{"compound": "LiAgI2O6", "space_group": "P3", "method": "MACE-MPA-0 (machine-learned potential)", "formation energy from the elements [eV per atom]": -0.79}
{"compound": "BeBrCl", "space_group": "#46", "method": "r2SCAN+D3(BJ)", "formation energy from the elements [eV per atom]": -1.48}
{"compound": "Sn2Ge3Se2S3", "space_group": "Cm", "method": "GGA-PBEsol", "formation energy from the elements [eV per atom]": -0.32}
{"compound": "monoclinic InSe", "measured": "InSe (phase not stated): formation enthalpy -118 kJ/mol (298.15 K)", "method": "PET-MAD-S 1.6+D3(BJ) (machine-learned potential)", "remark": "doubtful: it relaxed to a cell whose proportions differ from the given one's by over 8%", "formation energy from the elements [eV per atom]": -0.65}
{"compound": "AlIn2GaO6", "space_group": "#146", "method": "GGA-PBE", "remark": "doubtful: it includes the strain energy of another functional's geometry", "formation energy from the elements [eV per atom]": -1.92}
{"compound": "SnGe2SiO8", "space_group": "#6", "method": "rVV10", "remark": "doubtful: it includes the strain energy of another functional's geometry", "formation energy from the elements [eV per atom]": -1.94}
{"compound": "Ca3SnTa4O14", "space_group": "#166", "method": "GGA-PBEsol", "formation energy from the elements [eV per atom]": -2.93}
{"compound": "LiSbSe2", "space_group": "#129", "system": "2D sheet, number of layers: 1", "method": "r2SCAN+D3(BJ)", "remark": "doubtful: it includes the strain energy of another functional's geometry", "formation energy from the elements [eV per atom]": -0.64}
{"compound": "ScVSi4", "space_group": "F222", "method": "MACE-MPA-0 (machine-learned potential)", "formation energy from the elements [eV per atom]": -0.37}
{"compound": "Li2MnFeO4", "space_group": "Pmm2", "method": "r2SCAN+rVV10", "remark": "doubtful: it includes the strain energy of another functional's geometry", "formation energy from the elements [eV per atom]": -1.95}
{"compound": "Fe6Ni2As3P", "space_group": "#6", "method": "GGA-PBEsol", "formation energy from the elements [eV per atom]": -0.27}
{"compound": "CsKO", "space_group": "#216", "method": "DFT-LDA", "formation energy from the elements [eV per atom]": -1.23}
{"compound": "K3Cl2Br", "space_group": "Immm", "method": "PBE+D3(BJ)", "formation energy from the elements [eV per atom]": -2.23}
{"compound": "CdMg3Zn2Se6", "space_group": "#156", "method": "vdW-DF-cx", "formation energy from the elements [eV per atom]": -0.93}
{"compound": "PbTiTe3", "space_group": "#160", "method": "rev-vdW-DF2", "formation energy from the elements [eV per atom]": -0.48}
{"compound": "PdSe", "space_group": "#194", "method": "DFT-LDA", "remark": "doubtful: it includes the strain energy of another functional's geometry", "formation energy from the elements [eV per atom]": -0.30}
{"compound": "SrEuTi2O6", "space_group": "#225", "method": "SCAN", "formation energy from the elements [eV per atom]": -3.53}
{"compound": "PtSeTe", "space_group": "#156", "method": "GGA-PBE", "remark": "doubtful: it includes the strain energy of another functional's geometry", "formation energy from the elements [eV per atom]": -0.33}
{"compound": "RhCo", "space_group": "#187", "method": "r2SCAN+rVV10", "remark": "doubtful: it includes the strain energy of another functional's geometry", "formation energy from the elements [eV per atom]": 0.02}
{"compound": "NiCuAl2", "space_group": "#123", "method": "GGA-PBEsol", "formation energy from the elements [eV per atom]": -0.47}
{"compound": "Ti5C2N3", "space_group": "#12", "method": "optB88-vdW", "remark": "doubtful: it includes the strain energy of another functional's geometry", "formation energy from the elements [eV per atom]": -1.64}
{"compound": "FeAlF5", "space_group": "#71", "method": "GGA-PBE", "remark": "doubtful: it includes the strain energy of another functional's geometry", "formation energy from the elements [eV per atom]": -2.83}
{"compound": "CaSn3Se2S2", "space_group": "#123", "method": "GGA-PBEsol", "formation energy from the elements [eV per atom]": -0.86}
{"compound": "Ga2Al2As3Bi", "space_group": "#6", "method": "PET-OMat-S (machine-learned potential)", "formation energy from the elements [eV per atom]": -0.22}
{"compound": "ScBiSb2Se3Te3", "space_group": "Pm", "method": "SevenNet-0 (machine-learned potential)", "formation energy from the elements [eV per atom]": -0.54}
{"compound": "Mg4Zn3O7", "space_group": "#160", "method": "SevenNet-0 (machine-learned potential)", "formation energy from the elements [eV per atom]": -2.14}
{"compound": "B4PN3", "space_group": "#215", "method": "GGA-PBE", "formation energy from the elements [eV per atom]": -0.53}
{"compound": "AlAs", "measured": "formation enthalpy -116.3 kJ/mol, or -0.6027 eV/atom (298.15 K)", "method": "AM05", "remark": "doubtful: it includes the strain energy of another functional's geometry", "formation energy from the elements [eV per atom]": -0.40}
{"compound": "zinc-blende GaAs", "space_group": "F-43m", "measured": "formation enthalpy -71 kJ/mol (298 K)", "method": "PBE+D3(BJ)", "remark": "doubtful: it includes the strain energy of another functional's geometry", "formation energy from the elements [eV per atom]": -0.30}
{"compound": "Na3LiH4", "space_group": "Pm-3m", "method": "GGA-PBE", "formation energy from the elements [eV per atom]": -0.21}
{"compound": "GePb3C3Sn", "space_group": "Cm", "method": "PET-OMAD-S (machine-learned potential)", "formation energy from the elements [eV per atom]": 1.14}
{"compound": "Cs2ZrPAs", "space_group": "#71", "method": "DFT-LDA", "remark": "doubtful: it includes the strain energy of another functional's geometry", "formation energy from the elements [eV per atom]": -0.27}